| compound | symmetry | system | theory | remark | result |
|---|---|---|---|---|---|
| vacancy-compensated Pb-doped Pca2₁ ZrO2, Pb on 3.12% of cation sites and vacancies on 1.56% of O sites | - | stress-free, one quasi-random Zr31PbO63 cell | r²SCAN+rVV10 | - | effective CN of Pb 5.9; d_mean(Pb), bond length 2.425 Å; effective CN of Zr 6.6; d_mean(Zr), bond length 2.143 Å; effective CN of O 3.4; d_mean(O), bond length 2.145 Å |
| gas-phase dissociative ionization e⁻ + ZrCpBr2 → ZrCpBr + Br⁺ + 2 e⁻ | - | - | ωB97M-V//ωB97X-D3(BJ) | not checked against measurements | thermochemical threshold at 0 K 16.13 eV |
| gas-phase reaction YCl3 + NH3 → YCl2(NH2) + HCl | - | - | ωB97M(2)//PBE0-D3(BJ) | not checked against measurements | ΔH_rxn at 298 K 109.4 kJ/mol |
| SiH3N(CH3)2 + SiH4 → Si2H6 + HN(CH3)2 (silylation, gas phase) | - | - | transition-state theory with Eckart tunneling on r²SCAN-D4//ωB97X-D3(BJ) | not checked against measurements | log10 k_HPL at 100 °C (k in cm³/molecule/s) -35.6; log10 k_HPL at 200 °C (k in cm³/molecule/s) -30.7; log10 k_HPL at 300 °C (k in cm³/molecule/s) -27.5; log10 k_HPL at 400 °C (k in cm³/molecule/s) -25.2 |
| amorphous SiO2 with 4.1×10¹⁴ OH/cm² | - | reaction [C4H12NSi]* + Mo(CO)6 → [C4H12NSi]Mo(CO)5* + CO at a full inhibitor layer of bis(dimethylamino)dimethylsilane (bound by SiMe2(NMe2)2 + H* → SiC4H12N* + C2H7N; 2.1 per nm²), 1.45 nm² cell | r²SCAN+rVV10 | one patch of a glass that a learned potential made; the slab has a lower form | d(Mo–N) of the reacting pair at the TS 3.00 Å; d(Mo–C) of the reacting pair at the TS 2.82 Å |
| SiHBr3(ads) → SiBr3(ads) + H(ads) on TiSi(210) (Si termination, b < c < a setting) | - | - | harmonic transition-state theory on rev-vdW-DF2 | this method missed its lab check on barriers; it probably has a faster way to split | log10(k1/s⁻¹), forward step, T = 200 °C 12.7; log10(k1/s⁻¹), forward step, T = 300 °C 12.7; log10(k1/s⁻¹), forward step, T = 400 °C 12.7; log10(k_rev/s⁻¹) at 300 °C, per site at unit coverages 9.0; base-10 logarithm of the reactive sticking coefficient at 300 °C 0.0 |
| amorphous In-Ga-Zn oxide (In:Ga:Zn = 1:3:2) | - | O atom (neighbours Ga at 1.90 Å (which has 3 O), Ga at 1.93 Å (4 O), Zn at 2.11 Å (4 O), Ga at 2.21 Å (5 O); 2.8 Å from the defect) at an O vacancy (charge +1; the missing O was bonded to 1 Ga and 3 Zn; nearest metals Zn at 1.4 Å, Ga at 1.6 Å, Ga at 3.2 Å, Zn at 3.2 Å and Ga at 3.6 Å) | LAK on r²SCAN geometries | a learned potential made the glass; this form is never the stable one in HSE06 | Ns↑ − Ns↓ in the atom's PAW sphere 0.004 electrons; p component of the local spin magnetization in the PAW sphere 0.051 electrons |
| clean silicon (100) surface with p(2×2) dimer buckling | - | band of the Mo-O stretch of O bonded to Mo and Si (mixed with the skeletal bend at Si bonded to O and three Si; one mode per cell) at the reacting site after the step MoO2Cl2 → MoO2Cl* + Cl*, 1.2 nm² cell | GGA-PBEsol | the product may have lower forms | mean bond distance of the stretching bonds 1.903 Å |
| am-Ga2O3 | - | Ga atom (bonded to 5 O; 3.31 Å from the defect) at interstitial H (charge +1; as a hydroxyl; nearest metals Ga at 2.5 Å, Ga at 2.6 Å, Ga at 2.6 Å, Ga at 3.2 Å and Ga at 3.3 Å) | HSE06 on r²SCAN geometries | such values missed their lab check; a learned potential made the glass | C_Q (e²qQ/h) of ⁷¹Ga -8.9 MHz |
| substitutional W on an Ga site with added H near the amorphous HfO2/amorphous InGa3Zn2O8 interface | - | 5.8 Å into the amorphous InGa3Zn2O8 from interface 1 | HSE06 | one site in one model; shallow levels aren't counted; includes a wider rearrangement of the stack | stable charge state at the a-InGa3Zn2O8 VBM 4 e; charge state of lowest formation energy at the conduction band minimum of amorphous InGa3Zn2O8 3 e |
| niobium | Im-3m, cubic | in shear on (112) along [-1-11], other stresses relaxed | RPBE | the same calculation in r2SCAN missed its lab check | ideal shear strength (first maximum of the true stress) 5.98 GPa |
| one Br atom on free-standing monolayer h-BN with a divacancy | - | where it lands | RPBE-D3(0) on r²SCAN+rVV10 geometries | bonds of the sheet break open | total spin magnetic moment 1 μ_B |